Simulation summary

formula, space group, system, theory, remark, result
pristine TiN(100), -, "(2,4-dimethylpentadienyl)(ethylcyclopentadienyl)ruthenium adsorbed on a full inhibitor layer of 3-hexyne (bound by hexyne → C6H9* + ½ H2; 2.8 per nm²), surface cell area 1.78 nm², p = 10 Pa", transition-state theory on optB88-vdW//r²SCAN+rVV10, not checked against measurements; with estimated vibrations, "log10 of the equilibrium fractional coverage by the intact molecule, ignoring reactions (250 °C) -5.8"
perovskite SrHfO3 with 1 Mg for Hf and 2 Ta for Hf in 8 formula units, -, "lowest arrangement found, stress-free, space group P-1, pseudocubic axes a ≤ b ≤ c", LDA, the same calculation in r2SCAN+rVV10 missed its lab check, soft-mode frequency along a 184 cm-1; soft-mode frequency along b 141 cm-1; soft-mode frequency along c 184 cm-1; soft-mode share of the ionic permittivity along a 0.10; soft-mode share of the ionic permittivity along b 0.17; soft-mode share of the ionic permittivity along c 0.11
gas-phase reaction Mo(CO)5 + SiH3NHSiH3 → MoH(N(SiH3)2)(CO)5, -, second reactant: a molecular model of an imide bridge; surface modeled: silicon nitride, ωB97X-D3(BJ), -, "activation entropy at 298 K and 1 bar (from separated reactants, singlet path) -189.0 J/(mol K); zero-point contribution to the activation enthalpy (from separated reactants, singlet path) -8.1 kJ/mol"
"aqueous conversion of [Zn(C4H5NO4)(H2O)3] (octahedral, singlet, ligand bound by 1 amine N and 2 carboxyl O) to [Zn(C4H5NO4)(H2O)2] (trigonal bipyramidal, singlet, ligand bound by 1 amine N and 2 carboxyl O)", -, "balanced by liquid water; ligand, in any protonation state: iminodiacetate", r²SCAN-D4/SMD//B3LYP-D4 with no outer waters, not checked against measurements, standard Gibbs energy change at 25 °C 0.6 kJ/mol
aluminum nitride, #186, "ordered alloy with Si substituting for 1 of 8 Al atoms, wurtzite, charge-neutral Al7SiN8 supercell, space group P3m1, (10-10)[-12-10] shear, other stress components relaxed", r²SCAN, -, strain energy (at 1.4% shear strain) 0.8 meV/atom; strain energy (at 3.5% shear strain) 4.8 meV/atom; strain energy (at 7% shear strain) 18.7 meV/atom; strain energy (at 10.5% shear strain) 40.9 meV/atom; strain energy (at 14% shear strain) 70.1 meV/atom; strain energy (at 17.5% shear strain) 105.2 meV/atom
dissociation of adsorbed COH into adsorbed CO and H on Ir(211), -, -, optB88-vdW//rev-vdW-DF2, the same calculation in rev-vdW-DF2 missed its lab check, activation barrier from the adsorbed reactant 0.46 eV
amorphous ternary oxide containing indium and zinc in a mole ratio of 1 to 2, -, "In atom (neighbours O at 2.06, 2.07, 2.08 and 2.09 Å; H at 1.96 Å; nearest metal Zn at 2.85 Å; 1.96 Å from the defect) at interstitial H (charge 0; as H on metal; nearest metals Zn at 1.7 Å, In at 2.0 Å, Zn at 2.3 Å, In at 2.8 Å and In at 2.9 Å)", LAK on r²SCAN geometries, a learned potential made the glass; the structure isn't a minimum in HSE06; the isotropic part lacks core polarization; this form is never the stable one in HSE06, isotropic ¹¹⁵In hyperfine coupling -183 MHz; principal ¹¹⁵In hyperfine value (smallest in size) -152 MHz; principal ¹¹⁵In hyperfine value (middle in size) -192 MHz; principal ¹¹⁵In hyperfine value (largest in size) -204 MHz
(22-41)[1-100] symmetric tilt grain boundary in AlB2-type TiB2, -, -, r²SCAN, not checked against measurements, grain boundary energy 2.776 J/m²; excess volume per area 0.17 Å
amorphous Mo35Al65 (a-Mo35Al65), -, melt-quench model, PBEsol, a learned potential made the glass, shortest distance from Mo to the nearest Mo 2.43 Å; shortest distance from Mo to the nearest Al 2.50 Å; shortest distance from Al to the nearest Al 2.40 Å
titanium trialuminide, #139, "point defect Ni_{Al}, Al sublattice 4d, Strukturbericht D0_22", r²SCAN, -, relaxation volume (256-site supercell) -5.1 Å³; distance from the defect atom to the nearest Al atom 2.61 Å; Bader charge of the Ni defect atom -1.49 e
antimony–platinum neutral-atom pair in isolation, -, "lowest electronic state obtained, classical binary collision, repulsive part of the potential only, energy in the centre-of-mass frame", scalar-relativistic Hartree-Fock, not checked against measurements, momentum-transfer cross section (at 100 eV) 5.77 Å²; momentum-transfer cross section (at 300 eV) 3.82 Å²; momentum-transfer cross section (at 1000 eV) 2.20 Å²; momentum-transfer cross section (at 3000 eV) 1.24 Å²
aqueous-phase ligand exchange [Ga(C2H3O2)(H2O)5]²⁺ + C2H3O2⁻ → [Ga(C2H3O2)2(H2O)4]⁺ + H2O, -, "ligand, in any protonation state: acetate", r²SCAN-D4/SMD//B3LYP-D4 with 12 explicit outer waters, the same calculation in ωB97M-V/SMD missed its lab check; the method's mean absolute error on like measurements is 1.9 log units; a structure keeps a stray imaginary mode, log10 of the binding constant at 25 °C 2.2
amorphous In-Ga-Zn oxide (In:Ga:Zn = 1:3:2), -, "O atom (bonded to 1 In, 2 Ga and 1 Zn; 3.95 Å from the defect) at interstitial H (charge -1; as a hydroxyl; nearest metals Zn at 2.4 Å, In at 2.7 Å, In at 2.8 Å, Ga at 2.8 Å and Ga at 3.0 Å)", HSE06 on r²SCAN geometries, "such values missed their lab check; a learned potential made the glass; it may ionize in a larger cell; metals trap two of the electrons, and in HSE06 such forms are almost never as stable as charge +1", quadrupole coupling C_Q of ¹⁷O -2.26 MHz
gallium-doped wurtzite Al0.67Sc0.33N (16.7% of cation sites), -, "unstressed, disorder represented by a single Al24Sc16Ga8N48 quasirandom cell", r²SCAN+rVV10, -, mean Born effective charge of N (perpendicular to c) -2.77 e; mean Born effective charge of N (along c) -2.93 e
Al2Sc, Fd-3m, off-center Cl on Al's site, PBEsol, not checked against measurements, "formation energy relative to that of Cl's most stable site (extreme Al-rich limit, where a native defect costs no energy) 1.02 eV; formation energy relative to that of Cl's most stable site (extreme Sc-rich limit, where a native defect costs no energy) 0.00 eV; formation energy relative to that of Cl's most stable site (chemical potentials midway between their two extremes) 0.00 eV"
Cl on O's site in amorphous In-Zn oxide (In:Zn = 5:1), -, "at an O site originally bonded to In at 2.10 Å, In at 2.11 Å, In at 2.15 Å, Fermi level at the conduction band minimum, against ½Cl2 and ½O2", r²SCAN, a learned potential made the glass; not checked against measurements; one site in one model; may include the glass's own relaxation, formation energy (charge +1) 0.66 eV
"gas-phase electron–SnBrI3 collision process yielding the SnI3⁺ fragment ion, a neutral Br atom and 2 free electrons", -, -, ωB97M-V//ωB97X-D3(BJ), not checked against measurements, thermochemical threshold energy at 0 K 10.55 eV
clean GaSb (110), -, "reaction As (adatom) + Sb (top layer) → As (top layer) + Sb (adatom) (an adatom's exchange into the top layer), lateral cell area of 1.58 nm²", RPBE//r²SCAN+rVV10, not checked against measurements, reaction energy -0.27 eV
amorphous ternary oxide containing indium and zinc in a mole ratio of 1 to 5, -, "O atom (of a hydroxyl; neighbours Zn at 1.98 Å (which has 3 O), Zn at 2.06 Å (5 O), In at 2.27 Å (7 O); H at 0.972 Å; 0.97 Å from the defect) at interstitial H (charge -1; as a hydroxyl; nearest metals Zn at 2.4 Å, Zn at 2.5 Å, Zn at 2.5 Å, Zn at 2.5 Å and Zn at 2.6 Å)", r²SCAN, "such values missed their lab check; a learned potential made the glass; it may ionize in a larger cell; metals trap two of the electrons, and in HSE06 such forms are almost never as stable as charge +1", quadrupole coupling C_Q of ¹⁷O -6.59 MHz; field-gradient asymmetry η 0.27
amorphous InGaZnO4 (cooled at 270 K/ps), -, "O atom (bonded to 2 Ga and 1 Zn; 3.17 Å from the defect) at interstitial H (charge -1; as H on metal; nearest metals Ga at 1.7 Å, Ga at 1.8 Å, Ga at 2.5 Å, In at 2.8 Å and Ga at 3.2 Å)", LAK on r²SCAN geometries, "such values missed their lab check; a learned potential made the glass; usually not the lowest form at this charge; includes a lasting rearrangement of the glass; the sign means little, as η is near 1", quadrupole coupling C_Q of ¹⁷O -4.15 MHz
one Nb atom on free-standing monolayer 1T-PtSe2 with one Se vacancy in the upper face, -, where it lands from above, r²SCAN+rVV10, -, Bader charge of Nb 1.37 e; Hirshfeld moment of Nb 0.97 μB; net spin moment 1 μB; shortest Nb-Pt distance 2.46 Å
gaseous Os(OH)3, -, name: trihydroxoosmium, ωB97M-V without VV10//ωB97X-D3(BJ), -, dipole moment 1.28 D
an isolated pair of neutral H and Ge atoms, -, "lowest electronic state found, relative to the separate atoms", scalar-relativistic PBE0, not checked against measurements, interaction energy (0.6 Å apart) 43.25 eV; interaction energy (0.7 Å apart) 25.89 eV; interaction energy (0.8 Å apart) 14.97 eV; interaction energy (0.9 Å apart) 8.021 eV; interaction energy (1 Å apart) 3.599 eV; interaction energy (1.1 Å apart) 0.812 eV
"atomic O adsorbed on 4H-SiC(0001), with one H on each top Si atom", -, "coverage 1.02 per nm², reacted: OH (with H from the surface, on Si)", rev-vdW-DF2//r²SCAN+rVV10, not checked against measurements; other products may be lower, reactive adsorption energy from the gas (negative if exothermic) -6.39 eV